Crystal  Case  Method  Remark  Result
a-HfO2 (6.7 OH/nm²)  reaction O-H* + GeCl4 → O-GeCl3* + HCl, cell footprint 1.19 nm², gas pressure set to 10 Pa  transition-state theory on r²SCAN+rVV10  this method missed its lab check on sticking probabilities; a higher saddle may lie on the way; one patch of a glass that a learned potential made; the saddle may be that of another motion  Arrhenius activation energy of the reaction from the adsorbed state (250 °C) 0.45 eV; log10 of the prefactor of the reaction from the adsorbed state in s⁻¹ (250 °C) 14.6; log10 of the rate constant of the reaction from the adsorbed state in s⁻¹ (250 °C) 10.2; log10 of the reaction probability per collision (250 °C) 0.0
clean (100) surface of TiN  reaction Si2Cl6 → Si(SiCl3)Cl2* + Cl* at a full inhibitor layer of aniline (bound by aniline → C6H6N* + ½ H2; 4.5 per nm²), less one molecule per cell,, cell footprint 1.78 nm², gas pressure set to 10 Pa  transition-state theory on rev-vdW-DF2//r²SCAN+rVV10  not checked against measurements; from a constrained structure, not a true saddle; the top may be a constrained point on the way into the layer; with estimated vibrations  Arrhenius activation energy of the reaction from the adsorbed state (400 °C) 0.78 eV; log10 of the rate constant of the reaction from the adsorbed state in s⁻¹ (400 °C) 6.3; log10 of the reverse rate constant in s⁻¹ (400 °C) 1.8; log10 of the forward rate per site in s⁻¹, ignoring the reverse reaction (400 °C) -3.9
bare (111) face of copper  reaction NiCp2 → C10H9Ni* + H* (by C-H scission; NiCp2 = bis(cyclopentadienyl)nickel) at a full inhibitor layer of aniline (bound by aniline → C6H6N* + ½ H2; 5.4 per nm²), less one molecule per cell,, cell footprint 1.48 nm², gas pressure set to 10 Pa  transition-state theory on optB88-vdW//r²SCAN+rVV10  not checked against measurements; with estimated vibrations  Arrhenius activation energy of the reaction from the adsorbed state (250 °C) 3.06 eV; log10 of the rate constant of the reaction from the adsorbed state in s⁻¹ (250 °C) -16.4; log10 of the reverse rate constant in s⁻¹ (250 °C) 7.4; log10 of the reaction probability per collision (250 °C) -27.1
bare (110) face of tungsten  reaction Hf(MeCp)2Me2 → C14H19Hf* + H* (by C-H scission; Hf(MeCp)2Me2 = dimethylbis(methylcyclopentadienyl)hafnium) at a full inhibitor layer of acetic acid (bound by AcOH → C2H3O2* + ½ H2; 7.4 per nm²), cell footprint 1.48 nm², gas pressure set to 10 Pa  transition-state theory on optB88-vdW//r²SCAN+rVV10  not checked against measurements; from a constrained structure, not a true saddle; its electronic state is in doubt; the inhibitors move aside, over an unknown barrier; with estimated vibrations  Arrhenius activation energy of the reaction from the adsorbed state (250 °C) 4.67 eV; log10 of the rate constant of the reaction from the adsorbed state in s⁻¹ (250 °C) -33.7
a-SiO2 (4.1 OH/nm²)  reaction O-H* + RuCpEt(CO)2 → O-RuEt(CO)2* + CpH (RuCpEt(CO)2 = dicarbonyl(cyclopentadienyl)(ethyl)ruthenium) at a full inhibitor layer of acetic acid (bound by AcOH + OH* → C2H3O2* + H2O; 3.4 per nm²), cell footprint 1.45 nm², gas pressure set to 10 Pa  transition-state theory on rev-vdW-DF2//r²SCAN+rVV10  not checked against measurements; one patch of a glass that a learned potential made; the slab has a lower form; with estimated vibrations  Arrhenius activation energy of the reaction from the adsorbed state (250 °C) 2.38 eV; log10 of the rate constant of the reaction from the adsorbed state in s⁻¹ (250 °C) -10.9; log10 of the reverse rate constant in s⁻¹ (250 °C) 3.6; log10 of the reaction probability per collision (250 °C) -23.7
bare Ru(10-10)  reaction MoO2Cl2 → MoO2Cl* + Cl* at a full inhibitor layer of (dimethylamino)trimethylsilane (bound by SiMe3(NMe2) → SiC5H14N* + ½ H2; 2.2 per nm²), 0.92 nm² cell, gas at 10 Pa  transition-state theory on rev-vdW-DF2//r²SCAN+rVV10  not checked against measurements; its electronic state is in doubt; r2SCAN+rVV10's magnetism here may be an artefact; with estimated vibrations  Arrhenius activation energy of the reaction from the adsorbed state (400 °C) 0.28 eV; log10 of the rate constant of the reaction from the adsorbed state in s⁻¹ (400 °C) 11.2; log10 of the reverse rate constant in s⁻¹ (400 °C) 10.7; log10 of the forward rate per site in s⁻¹, ignoring the reverse reaction (400 °C) 4.2